famatinite Cu3SbS4 (I-42m, tetragonal), +2% equibiaxial strain in (001) by PBEsol => mean density of states in a window of roughly ±0.2 eV centred on E_F 0.277 states/eV per atom, E_strain 3.561 meV per atom, mean in-plane normal stress in the tension-positive convention 1.512 GPa
Pb2HfNbO6 (I4mm, tetragonal), at p = 5 GPa by SCAN => mean density of states in a window of roughly ±0.2 eV centred on E_F 0.430 states/eV per atom
Sn3Ge5C2 (Imm2) by PBE (remark: doubtful: the k-mesh, or the interpolation on it, may be too coarse) => mean density of states in a window of roughly ±0.2 eV centred on E_F 0.164 states/eV per atom
TaNiGeSi (Pm, monoclinic) by PBEsol => mean density of states in a window of roughly ±0.2 eV centred on E_F 0.422 states/eV per atom
ScPt3 (Pm-3m, cubic), in the YPt3 lattice by PBEsol => mean density of states in a window of roughly ±0.2 eV centred on E_F 0.753 states/eV per atom, Fermi-surface average of v_F 3.633 10⁵ m/s, ħω_p (directional average) 4.622 eV, orientationally averaged ρλ figure of merit 10.32 10⁻¹⁶ Ω m²
antimony (Sb) (P63/mmc, hexagonal) by PBEsol => mean density of states in a window of roughly ±0.2 eV centred on E_F 0.665 states/eV per atom, Fermi-surface average of v_F 11.25 10⁵ m/s, total energy with respect to the R-3m structure 219.6 meV per atom
InGaAl2Se6 (P-3m1, trigonal), +3% biaxial strain parallel to (10-10), zero out-of-plane strain by vdW-DF-cx => mean density of states in a window of roughly ±0.2 eV centred on E_F 0.433 states/eV per atom
Pb3Si5 (P1, triclinic), in the Sn3Si5 lattice by PBEsol => mean density of states in a window of roughly ±0.2 eV centred on E_F 0.469 states/eV per atom
molybdenum mononitride (MoN) (P63/mmc, hexagonal) by RPBE => mean density of states in a window of roughly ±0.2 eV centred on E_F 0.377 states/eV per atom
Ti2CrN3 (P-3m1, trigonal), sheared by +6.75% between the [1-100] and [0001] axes by SCAN => mean density of states in a window of roughly ±0.2 eV centred on E_F 0.357 states/eV per atom, spin polarisation in the vicinity of the Fermi level -1.32 %, largest on-site spin moment 2.617 μB
B2 RuTa (Pm-3m, cubic) by PBE => mean density of states in a window of roughly ±0.2 eV centred on E_F 1.539 states/eV per atom, Fermi-surface average of v_F 3.348 10⁵ m/s
omega-phase zirconium by PBE => mean density of states in a window of roughly ±0.2 eV centred on E_F 0.979 states/eV per atom, Fermi-surface average of v_F 3.197 10⁵ m/s